Simulation summary

| crystal | space group | functional | result |
|---|---|---|---|
| Mg$_2$GaGe | P2$_1$/m, No. 11 | r2SCAN | colour parameter L* 78; CIELAB a* (+ red, − green) -2; color parameter b* -9; metric chroma C*$_{ab}$ 9 |
| SrScPd | P4/nmm, No. 129 | r2SCAN | ε$_2$ at 0.5 eV excluding the intraband (Drude) term 40; ε$_2$ at 0.75 eV excluding the intraband (Drude) term 24; ε$_2$ at 1 eV excluding the intraband (Drude) term 19; ε$_2$ at 1.25 eV excluding the intraband (Drude) term 22; ε$_2$ at 1.5 eV excluding the intraband (Drude) term 25; ε$_2$ at 2 eV excluding the intraband (Drude) term 12 |
| RbTlPbF$_6$ | P312, No. 149 | r2SCAN shifted to the HSE06 gap | RI (long-wavelength limit) 1.56; clamped-ion dielectric permittivity ε(∞) 2.43; refractive index at a wavelength of 589 nm 1.58; zero-frequency electronic birefringence Δn(0) 0.067; refractive-index anisotropy at 589 nm 0.078; V$_d$ 30 |
| Sc$_5$PdAg$_4$ | P4/mmm, No. 123 | r2SCAN | reflectance at 450 nm 33 %; reflectance at 550 nm 33 %; reflectance at 633 nm 46 %; reflectance at 650 nm 49 % |
| TiIrZn | P-3m1, No. 164 | r2SCAN | Re(ε) at 633 nm 3.7; imaginary part of the dielectric function at 633 nm 27 |
| Au$_2$InGa$_2$ | P6$_3$/mmc, No. 194 | r2SCAN | unscreened intraband plasma energy 6.59 eV; smallest principal Drude plasma energy ħω_p 5.07 eV; lowest bulk plasmon energy 10.89 eV; plasmonic quality factor −ε$_1$/ε$_2$ at 633 nm 0.20; solar absorptance of an opaque sample 27 %; visible light transmittance of a 10 nm film 12 % |
| Y$_3$IrAl$_3$Sn$_2$ | P-62m, No. 189 | r2SCAN | unscreened intraband plasma energy 3.01 eV; smallest principal Drude plasma energy ħω_p 2.93 eV; lowest bulk plasmon energy 14.58 eV; solar absorptance of an opaque sample 53 %; visible light transmittance of a 10 nm film 23 %; energy width ΔE of the hyperbolic window 0.00 eV |
| MnSb4S7 | C2/m | r2SCAN+rVV10 | ⟨q$_{Bader}$⟩(Mn) 1.28 e; ⟨q$_{Bader}$⟩(Sb) 1.30 e; ⟨q$_{Bader}$⟩(S) -0.92 e |
| ScMgSn$_2$ | P4/mmm, No. 123 | r2SCAN | 400–700 nm absorption cross section per volume of a sphere in water in the small-particle limit 17 μm²/μm³; 700–1350 nm absorption cross section per volume of a sphere in water in the small-particle limit 4.2 μm²/μm³ |
| TiPd$_8$Al$_2$ | Immm, No. 71 | r2SCAN | Ti 3d orbital occupancy per atom 2.6; centre of gravity of the occupied Ti 3d states with respect to the Fermi energy -2.56 eV; Pd 4d orbital occupancy per atom 9.3; centre of gravity of the occupied Pd 4d states with respect to the Fermi energy -3.10 eV; Al 3p orbital occupancy per atom 2.1; centre of gravity of the occupied Al 3p states with respect to the Fermi energy -3.66 eV |
| V$_{12}$Rh$_3$Ga | Pmmm, No. 47 | r2SCAN | reflectance at 450 nm 61 %; reflectance at 550 nm 68 %; reflectance at 633 nm 69 %; reflectance at 650 nm 68 % |
| SnSbTeSe2 | P21/m | r2SCAN+rVV10 | ε$_2$ at 0.5 eV excluding the intraband (Drude) term 20; ε$_2$ at 0.75 eV excluding the intraband (Drude) term 11; ε$_2$ at 1 eV excluding the intraband (Drude) term 9.7; ε$_2$ at 1.25 eV excluding the intraband (Drude) term 7.3; ε$_2$ at 1.5 eV excluding the intraband (Drude) term 5.0; ε$_2$ at 2 eV excluding the intraband (Drude) term 13 |